Calculated properties

Within HSE06 on r2SCAN geometries, an O atom (bonded to 3 In at 2.01 to 2.13 Å) in underdense amorphous InGaZnO4 of density 4.75 g/cm³ (pristine, quenched model 6) (remark: such values missed their lab check; a learned potential made the glass) is found to have a nuclear quadrupole coupling constant C_Q of ¹⁷O of 4.68 MHz.
Within r2SCAN-D4//ωB97X-D3(BJ), the gas-phase dissociation Si(NMe2)3(OEt) → Si(NMe2)3 + OEt (remark: not checked against measurements; a structure keeps a stray imaginary mode) is found to have a BDE(0 K) of 4.78 eV.
the gas-phase dissociative electron attachment e⁻ + Fe(CO)(NO) → Fe(NO)⁻ + CO was studied in r2SCAN-D4//ωB97X-D3(BJ) (remark: not checked against measurements), where its thermochemical threshold at 0 K equals 0.74 eV.
a shorted ferroelectric capacitor of (001)-oriented ZrO2 (space group Pca2_1) with VO2-terminated SrVO3(001) electrodes (8 cation planes thick, cubic perovskite SrVO3 strained to fit the film, abrupt single-domain model, polarization counted from cubic fluorite) was studied in PBEsol on r2SCAN+rVV10 geometries (remark: the same calculation in HSE06 missed its lab check; the electrode is strained by up to 6.3%; an electrode reconstructed; sensitive to spin), where its n-type SBH (polarization away from the interface) equals 1.04 eV, its electron barrier Φe at the interface with positive bound polarization charge equals 2.11 eV, its hole Schottky barrier height with polarization pointing away from the interface equals 2.82 eV and its p-type Schottky barrier with polarisation pointing towards the interface equals 1.75 eV.
Within HSE06 on r2SCAN geometries, an O atom (bonded to 4 Ga; 3.05 Å from the defect) at an O vacancy holding two H (charge +2; as one H on metal and a hydroxyl; the missing O was bonded to 3 Ga; nearest metals Ga at 2.0 Å, Ga at 2.2 Å, Ga at 2.6 Å, Ga at 3.2 Å and Ga at 3.4 Å) in amorphous indium gallium oxide with an atomic In:Ga ratio of 1:5 (remark: such values missed their lab check; a learned potential made the glass) is found to have a nuclear quadrupole coupling constant C_Q of ¹⁷O of -1.95 MHz.
the gas-phase ligand exchange WH2Cp2 + Al(CH3)3 → WH2(CH3)Cp + Al(CH3)2Cp was studied in PBE0-D3(BJ)//ωB97X-D3(BJ) (remark: not checked against measurements), where its enthalpy of reaction at 298 K equals 223.6 kJ mol⁻¹.
Within rev-vdW-DF2, SiCl3N(C(CH3)(NCH3))(CH3) adsorbed on Ni/Si-terminated NiSi(111) (remark: a lower, chelated state may have been missed) is found to have a shortest N-Si distance (adsorbate N, surface Si) of 1.98 angstrom, a shortest C-Si distance (adsorbate C, surface Si) of 2.04 angstrom, a d_max(C-N) within the adsorbate of 1.53 angstrom, a d_C–C of the adsorbed species of 1.53 angstrom, a N-Si bond length of the adsorbed species of 1.72 angstrom and a d_max(Si-Cl) within the adsorbate of 2.06 angstrom.
Within r2SCAN+rVV10, regular Hf-O bond near the a-HfO2/a-InGa3Zn2O8 interface (3.0 Å into the amorphous HfO2 from interface 1, total charge 0, reaction: Hf-O + H2O → Hf-OH + H-O) (remark: one path at one site in one model; may include a change elsewhere in the stack; the products have a lower arrangement; not checked against measurements) is found to have an energy change from the isolated neutral site and gaseous H2O to the final state of 0.11 eV.